crystal	symmetry	system	functional	result
rock salt zinc monoxide	Fm-3m, cubic	interstitial hydrogen atom	the study of a defect (r2SCAN, against HSE06's band edges)	defect formation energy E_f (EF at midgap, most favorable chemical potentials) 0.87 eV
tetragonal Ga2BiP	I-42d, tetragonal	interstitial lithium atom	the study of a defect (r2SCAN+rVV10, against HSE06's band edges)	defect formation energy E_f (EF at midgap, most favorable chemical potentials) 0.58 eV; interstitial formation energy at mid-gap (elemental reference) -0.42 eV
tetragonal AgHg2AlSe4	I-42m, tetragonal	interstitial zinc atom	the study of a defect (r2SCAN+rVV10, against HSE06's band edges)	defect formation energy E_f (EF at midgap, most favorable chemical potentials) 0.58 eV; interstitial formation energy at mid-gap (elemental reference) -0.58 eV
Al4Sb3As	P-43m	Pd on Al's site	the study of a defect (r2SCAN+rVV10, against HSE06's band edges)	defect formation energy E_f (EF at midgap, most favorable chemical potentials) 2.51 eV
monoclinic Ag2CdSnSe3S	Cm, monoclinic	sulfur self-interstitial	the study of a defect (r2SCAN+rVV10, against HSE06's band edges)	defect formation energy E_f (EF at midgap, most favorable chemical potentials) 1.35 eV; interstitial formation energy at mid-gap (elemental reference) 1.18 eV
yttrium aluminium monoclinic (Y4Al2O9)	-	beryllium substituting for aluminum	the study of a defect (r2SCAN, against HSE06's band edges)	defect formation energy E_f (EF at midgap, most favorable chemical potentials) 0.17 eV
tetragonal Be2SnGeP4	I-4, tetragonal	iron substituting for germanium	the study of a defect (r2SCAN, against HSE06's band edges)	defect formation energy E_f (EF at midgap, most favorable chemical potentials) 1.45 eV; defect formation energy E_f (most stable site, EF at mid-gap, growth conditions favoring the defect) 1.45 eV
AlS	R3m	interstitial Cu	the study of a defect (r2SCAN+rVV10, against HSE06's band edges)	defect formation energy E_f (EF at midgap, most favorable chemical potentials) 1.32 eV; interstitial formation energy at mid-gap (elemental reference) 0.73 eV
Mg2GeO4	Pnma	Al on Ge's site	the study of a defect (r2SCAN, against HSE06's band edges, with one trapped carrier's self-interaction removed)	defect formation energy E_f (EF at midgap, most favorable chemical potentials) 1.07 eV
cubic ordered Mg0.25Cd0.75Te	P-43m, cubic	interstitial chlorine atom	the study of a defect (r2SCAN+rVV10, against HSE06's band edges)	defect formation energy E_f (EF at midgap, most favorable chemical potentials) 2.00 eV; interstitial formation energy at mid-gap (elemental reference) -0.36 eV
PtS2	P-3m1	interstitial Ni	the study of a defect (r2SCAN+rVV10, against HSE06's band edges)	defect formation energy E_f (EF at midgap, most favorable chemical potentials) 1.62 eV; interstitial formation energy at mid-gap (elemental reference) 0.83 eV
trigonal Ge2As2Se5	P-3m1, trigonal	antimony substituting for selenium	the study of a defect (r2SCAN+rVV10, against HSE06's band edges)	defect formation energy E_f (EF at midgap, most favorable chemical potentials) -0.10 eV
monoclinic CdZn2Se3	Cc, monoclinic	copper substituting for cadmium	the study of a defect (r2SCAN+rVV10, against HSE06's band edges, with one trapped carrier's self-interaction removed)	defect formation energy E_f (EF at midgap, most favorable chemical potentials) 0.31 eV; defect formation energy E_f (most stable site, EF at mid-gap, growth conditions favoring the defect) 0.31 eV
tetragonal Bi3O2Se3	I4/mmm, tetragonal	interstitial zinc atom	the study of a defect (r2SCAN+rVV10, against HSE06's band edges)	defect formation energy E_f (EF at midgap, most favorable chemical potentials) 1.70 eV; interstitial formation energy at mid-gap (elemental reference) 0.04 eV
tetragonal Be2SnSiAs4	I-4, tetragonal	indium substituting for silicon	the study of a defect (r2SCAN, against HSE06's band edges)	defect formation energy E_f (EF at midgap, most favorable chemical potentials) 0.10 eV; defect formation energy E_f (most stable site, EF at mid-gap, growth conditions favoring the defect) 0.10 eV
monoclinic LaAl3O6	C2/c, monoclinic	interstitial hydrogen atom	the study of a defect (r2SCAN, against HSE06's band edges)	defect formation energy E_f (EF at midgap, most favorable chemical potentials) 0.32 eV
pyrochlore cadmium pyrotantalate	-	interstitial silicon atom	the study of a defect (r2SCAN, against HSE06's band edges)	defect formation energy E_f (EF at midgap, most favorable chemical potentials) -1.86 eV; interstitial formation energy at mid-gap (elemental reference) -5.37 eV
monoclinic Cu2ZnSnTe2Se2	C2, monoclinic	interstitial iron atom	the study of a defect (r2SCAN+rVV10, against HSE06's band edges)	defect formation energy E_f (EF at midgap, most favorable chemical potentials) 1.77 eV; interstitial formation energy at mid-gap (elemental reference) 1.45 eV
tetragonal Hg2SiS4	I-4, tetragonal	phosphorus substituting for sulfur	the study of a defect (r2SCAN+rVV10, against HSE06's band edges)	defect formation energy E_f (EF at midgap, most favorable chemical potentials) 1.16 eV
ZnAs2O4	P21/c	Ge on As's site	the study of a defect (r2SCAN+rVV10, against HSE06's band edges)	defect formation energy E_f (EF at midgap, most favorable chemical potentials) 1.64 eV
orthorhombic hafnium(IV) oxide	Pca2_1, orthorhombic	interstitial fluorine atom	the study of a defect (r2SCAN, against HSE06's band edges)	defect formation energy E_f (EF at midgap, most favorable chemical potentials) 0.99 eV; interstitial formation energy at mid-gap (elemental reference) -1.81 eV
orthorhombic Al2SnO4	Ama2, orthorhombic	interstitial cobalt atom	the study of a defect (r2SCAN, against HSE06's band edges)	defect formation energy E_f (EF at midgap, most favorable chemical potentials) 2.08 eV; interstitial formation energy at mid-gap (elemental reference) 2.08 eV
orthorhombic SrErAuTe3	Cmcm, orthorhombic	interstitial hydrogen atom	the study of a defect (r2SCAN+rVV10, against HSE06's band edges)	defect formation energy E_f (EF at midgap, most favorable chemical potentials) 1.68 eV; formation energy of H_i⁺ at the VBM 1.38 eV
tetragonal HgBeTe2	I-42d, tetragonal	phosphorus substituting for tellurium	the study of a defect (r2SCAN+rVV10, against HSE06's band edges)	defect formation energy E_f (EF at midgap, most favorable chemical potentials) 0.28 eV
monoclinic tritin tetraoxide	P2_1/c, monoclinic	titanium substituting for tin	the study of a defect (r2SCAN+rVV10, against HSE06's band edges)	defect formation energy E_f (EF at midgap, most favorable chemical potentials) 0.27 eV
rhombohedral GaAlSbAs	R3m, rhombohedral	interstitial magnesium atom	the study of a defect (r2SCAN, against HSE06's band edges)	defect formation energy E_f (EF at midgap, most favorable chemical potentials) 0.88 eV; interstitial formation energy at mid-gap (elemental reference) 0.34 eV
cubic Ca4Ta6O19	I23, cubic	interstitial hydrogen atom	the study of a defect (r2SCAN, against HSE06's band edges, with one trapped carrier's self-interaction removed)	defect formation energy E_f (EF at midgap, most favorable chemical potentials) -0.58 eV
orthorhombic La2HfSe5	Pnma, orthorhombic	calcium substituting for lanthanum	the study of a defect (r2SCAN+rVV10, against HSE06's band edges)	defect formation energy E_f (EF at midgap, most favorable chemical potentials) 0.08 eV
2H-gallium monosulfide	-	interstitial iron atom	the study of a defect (r2SCAN+rVV10, against HSE06's band edges)	defect formation energy E_f (EF at midgap, most favorable chemical potentials) 1.95 eV; interstitial formation energy at mid-gap (elemental reference) 1.92 eV
tetragonal ordered InSb0.5As0.5	P-4m2, tetragonal	germanium substituting for arsenic	the study of a defect (r2SCAN+rVV10, against HSE06's band edges)	defect formation energy E_f (EF at midgap, most favorable chemical potentials) 0.53 eV
3R-molybdenum(IV) selenide	R3m, rhombohedral	interstitial chlorine atom	the study of a defect (r2SCAN+rVV10, against HSE06's band edges)	defect formation energy E_f (EF at midgap, most favorable chemical potentials) 3.70 eV; interstitial formation energy at mid-gap (elemental reference) 2.50 eV
trigonal Ga2Al4O9	P-3c1, trigonal	oxygen self-interstitial	the study of a defect (r2SCAN, against HSE06's band edges)	defect formation energy E_f (EF at midgap, most favorable chemical potentials) 4.76 eV; interstitial formation energy at mid-gap (elemental reference) 3.66 eV